Calculated properties

the aqueous cleavage of the Si-H bond of SiH(CH3)2-H (a cluster model of hydrogen-rich SiC or SiCO) by OH⁻, 3 further explicit waters, etchant at 1 mol/L, associative path by DLPNO-CCSD(T)/CBS//B3LYP-D4 plus ωB97M-V/SMD solvation (remark: this method missed its lab check; the change with temperature is unreliable) -> log10(k_Eyring/s⁻¹) per bond at 80 °C with 1 mol/L etchant -0.9
β-Si3N4(0001) with NH2 and NH coverages of 6.0 and 6.0 nm⁻², band of the rock of NH2 bonded to Si (the 2nd highest in wavenumber of 3 such; one mode per cell) at the reacting site before the step N-H* + N-Hf(NH2)3* → (N)2Hf(NH2)2* + NH3 (earlier: HfCl4 binds at N-H and loses Cl as HCl, then NH3 replaces the grafted group's Cl with NH2, releasing HCl (three times)), in-plane cell area of 1.5 nm² by r2SCAN+rVV10 (remark: not checked against measurements) -> absolute IR intensity A per cell (E-field perpendicular to the surface) 7.0 km/mol
SiCl4 on Si-terminated tetragonal WSi2(112) at an initial Si adatom coverage of 14.5 × 10¹⁴ cm⁻², in-plane cell area 1.24 nm² by optB88-vdW//rev-vdW-DF2 (remark: the same calculation in rev-vdW-DF2 missed its lab check on clean surfaces; an adsorbed state may be short-lived; the search may have missed a lower arrangement of the layer) -> adsorption energy (negative values indicate binding) -0.53 eV, change in adsorbate binding energy from the clean surface (positive = weakened, negative = strengthened) -0.01 eV
reaction Al(dmap)(CH3)2* → Al(dmap)(CH3)* + CH3* on Al-terminated Ni2Al3(10-11), dmap: 1-dimethylamino-2-propoxide by rev-vdW-DF2 (remark: this method missed its lab check; the saddle has no imaginary mode on a rigid slab) -> E_a from the adsorbed reactant 0.31 eV, TS energy vs. gas-phase reactant -1.27 eV
amorphous HfO2 on amorphous InGa3Zn2O8, O atom (bonded to 1 H at 0.97 Å, 1 Ga at 1.91 Å and 1 Zn at 1.92 Å; bonded to the added H; 1.5 Å into the amorphous InGa3Zn2O8 from the interface) at Al on Ga's site with added H (charge +1; 1.4 Å into the amorphous InGa3Zn2O8 from the interface) in a stack by HSE06 ΔSCF (remark: atoms' shifts narrowly missed their lab check; one small model of the interface) -> O 1s core-level shift relative to the same atom in the defect-free structure 2.22 eV
unsupported 5-cation-layer HfO2 (101) slab cleaved from the tetragonal P42/nmc phase, indexed to lattice parameters 3.6, 3.6 and 5.2 Å, peroxo groups on both faces, from 4 added O per 45 Å² cell on each by r2SCAN+rVV10 (remark: the same calculation in HSE06 missed its lab check; it may have no barrier to the lower form; only metastable; the k-mesh can miss a band edge) -> ionisation potential from the bulk valence band maximum averaged over the two faces 8.21 eV
wurtzite gallium nitride (P6_3mc, no. 186), complex of silicon on the gallium site and manganese on the gallium site (Si_{Ga}–Mn_{Ga}), charge +1, spin 2, about Cs symmetry, nucleus: Mn with 4 N at 1.94 to 2.09 Å, part of the defect and with the most spin by DFT-HSE06 (remark: transition-metal guests' couplings missed their lab check; the orbital term is left out, and may be large) -> A_iso(⁵⁵Mn) -92.7 MHz, ⁵⁵Mn dipolar HFC constant (A∥ − A_iso)/2 21.0 MHz
monoclinic zirconia, complex of silicon on the zirconium site and germanium on the zirconium site (Si_{Zr}–Ge_{Zr}), charge -1, spin 1/2, about C1 symmetry, nucleus: Ge with 3 O at 1.82 to 1.87 Å, part of the defect and with the most spin by DFT-HSE06 (remark: this charge is never the stable one) -> C_Q(⁷³Ge) 34.4 MHz, electric field gradient asymmetry parameter 0.49, integrated spin magnetization in the atom's Voronoi volume 0.485 electrons, PAW-sphere s spin population of the atom 0.280 electrons, integrated p spin density inside the atomic PAW sphere 0.140 electrons, N_d↑ − N_d↓ in the atom's PAW sphere -0.001 electrons
(100) surface of TiN, initially bare, with 11.2 oxygen atoms added per square nanometer, recoil ejection of Ti from the surface, outward normal kick of 23.52 eV, Ti site with 1 Ti-N and 4 Ti-O bonds to the surface, 0.42 Å down from the uppermost atom, 0.71 nm² surface cell at 0 K, one trajectory by r2SCAN molecular dynamics -> E_⊥(Ti) at t = 53.42 fs 4.26 eV, E_⊥(Ti) at t = 66.7 fs 3.43 eV, E_⊥(Ti) at t = 81.44 fs 2.74 eV, E_⊥(Ti) at t = 94.71 fs 2.44 eV, E_⊥(Ti) at t = 111.42 fs 2.15 eV
amorphous oxide with a metal composition of In:Ga:Zn = 2:1:1, O atom (bonded to 2 In, 1 Ga and 1 Zn; 2.86 Å from the defect) at interstitial H (charge +1; as a hydroxyl; nearest metals Ga at 2.3 Å, In at 2.6 Å, In at 2.8 Å, Ga at 3.1 Å and In at 3.2 Å) by HSE06 on r2SCAN geometries (remark: such values missed their lab check; a learned potential made the glass; includes a lasting rearrangement of the glass) -> electric quadrupole coupling constant C_Q of the O-17 nucleus 2.80 MHz
single Mg atom adsorbed on Ru(0001) with a monolayer of H in the fcc hollow sites by r2SCAN+rVV10 (remark: this method missed its lab check on barriers; a lower route may have been missed) -> minimum activation energy for surface diffusion by hopping 0.468 eV
(110) face of bare tantalum, ordered monolayer of the alkyne C8H6 (R-C≡CH → RCC* + ½ H2, R = phenyl) by BEEF-vdW on rev-vdW-DF2 geometries (remark: not checked against measurements; a small difference, which magnifies errors) -> ΔE_rxn per additional molecule for a coverage change from 3.72 to 4.35 nm⁻² (exothermic if negative) -3.6 eV, ΔE_rxn per additional molecule for a coverage change from 4.35 to 5.21 nm⁻² (exothermic if negative) -0.2 eV
CH3C(CH2)CH3 adsorbed on Al/Cu-terminated η2-CuAl(001) (axes b < c < a) by optB88-vdW//rev-vdW-DF2 (remark: the same calculation in rev-vdW-DF2 missed its lab check on binding energies) -> Gibbs adsorption energy within the harmonic approximation at 200 °C and 10 Pa 0.06 eV, Gibbs adsorption energy within the harmonic approximation at 300 °C and 10 Pa 0.33 eV, Gibbs adsorption energy within the harmonic approximation at 400 °C and 10 Pa 0.60 eV
α-Al2O3 (R-3c), interstitial Al, net spin 1 μB at charge 0 and 0 μB at charge -1, in a metastable form at charge -1 by DFT-HSE06 (remark: a lower electronic state was found; such barriers missed their lab check, and real ones can be far lower) -> classical barrier for electron capture at charge state 0 (configuration-coordinate diagram) 0.14 eV, ΔE_b for e⁻ capture (Marcus), initial charge state 0 0.11 eV
tetragonal rutile tin dioxide, tungsten on the tin site (W_{Sn}), charge +1, spin 1/2, about D2h symmetry, nucleus: O with 3 Sn at 2.06 Å, 3.61 Å from the atom with the most spin, mean of 4 alike by r2SCAN on HSE06 geometries (remark: sensitive to the k-mesh) -> ¹⁷O quadrupole coupling constant 6.47 MHz, integrated spin magnetization in the atom's Voronoi volume 0.001 electrons
amorphous oxide with a metal composition of In:Ga:Zn = 1:4:1, H atom (of a hydroxyl; nearest O at 0.970 and 2.38 Å; its O has Ga at 1.87 Å (which has 4 O), In at 2.37 Å (6 O)) at interstitial H (charge -1; as a hydroxyl; nearest metals Ga at 2.4 Å, In at 2.7 Å, Ga at 3.0 Å, Ga at 3.3 Å and Ga at 3.4 Å) by DFT-r2SCAN (remark: such values missed their lab check, which had only other elements; a learned potential made the glass; metals trap two of the electrons, and in HSE06 such forms are almost never as stable as charge +1; includes a lasting rearrangement of the glass) -> electric quadrupole coupling constant C_Q of the ²H nucleus 0.286 MHz, quadrupolar asymmetry parameter η_Q 0.07
Si0.5Ge0.5(100) with each dimer bearing OH at its Si end and H at its Ge end, on alternating sides from dimer to dimer along the row, those unreacted O-H bonds that were held in place (1 per cell) around the step O-H* + HfCl4 → O-HfCl3* + HCl, in-plane cell area of 1.2 nm² by finite-field PBEsol (remark: not checked against measurements; one random arrangement of the alloy; each bond is taken as a local mode) -> total integrated IR intensity of their stretching bands before the step (out-of-plane polarization) 18 km/mol
Ge(100)-(2×1), with one H on each dimer atom, band of the symmetric C-H stretch of CH3 bonded to C (one mode per cell) at the reacting site after the step Ge-H* + Hf(NEtMe)4 → Ge-NEtMe* + HfH(NEtMe)3, 1.3 nm² cell by r2SCAN+rVV10 (remark: the product may have lower forms) -> average bond length for the stretching mode 1.093 Å, k_∥ (Cartesian, interatomic, along the bond) 29.9 eV/Å²
InGaZnO4 (R3m) with [Tl_Ga] = 7.7×10²⁰ cm⁻³ (6.25% of all Ga sites), Ga/Zn layer-ordered crystal, periodic neutral dopants, pristine r2SCAN cell, no SOC by TASK on r2SCAN geometries (remark: not checked against measurements) -> number of free charge carriers in the host bands per impurity atom 0.00
trisilylamine adsorbed on fluorinated rutile TiO2(110), with 5.2 terminal F and 5.2 bridging F per nm², associative (non-dissociative) adsorption at 0.87 nm⁻² by HSE06-D3//r2SCAN+rVV10 (remark: not checked against measurements; the gap nearly closes, so it's sensitive to the cell and method; depends on the slab's thickness; the surface is metastable, as it has a lower form; at best metastable, as a reacted form is lower in r2SCAN+rVV10) -> E_ads (negative for stable adsorption) -0.59 eV
reaction cyclo[C(CH3)N(CH3)SiN(CH3)]* → SiN(C(CH3)(NCH3))(CH3)* on Ni/Si-terminated NiSi(010) (axes b < a < c) by optB88-vdW//rev-vdW-DF2 (remark: the same calculation in rev-vdW-DF2 missed its lab check) -> E_a from the adsorbed reactant 0.16 eV
an O vacancy with added Cl near the interface of Al2O3 on Al0.25Ga0.75N(0001), 0.8 Å into the amorphous Al2O3 from interface 1, the Ga face, (0001), of Al0.25Ga0.75N against Al2O3 by DFT-HSE06 (remark: one site in one model; shallow levels aren't counted) -> stable charge state for E_F from E_V to E_C in Al0.25Ga0.75N 1 e
4H-silicon carbide, complex of scandium on the silicon site and chlorine on the carbon site (Sc_{Si}–Cl_{C}), 4H polytype, charge -1, spin 1/2, on the hexagonal site of C and the quasi-cubic site of Si, about C1 symmetry, nucleus: C with 4 Si at 1.83 to 1.90 Å, 1.83 Å from the atom with the most spin by DFT-HSE06 -> principal ¹³C hyperfine coupling constant of smallest magnitude 27.4 MHz, middle principal component of the carbon-13 HFC tensor (ordered by magnitude) 27.7 MHz, ¹³C hyperfine tensor eigenvalue with the largest absolute value 33.1 MHz, core spin-polarisation contribution to the ¹³C Fermi contact term -0.06 MHz
zinc-blende boron phosphide, tantalum interstitial (Ta_{i}), BTE-RTA, T = 300 K, q = +1, n_def = 1e20 cm⁻³, carrier-phonon scattering not included by PBEsol (partly with r2SCAN force constants) + T-matrix and Boltzmann transport (remark: the same calculation in r2SCAN missed its lab check on dopants that give free carriers; from a small supercell, whose images affect the defect strongly) -> 50% accumulation frequency of the lattice thermal conductivity 2.5 THz, phonon mean free path ℓ at which the normalised accumulated κ is 50% 160 nm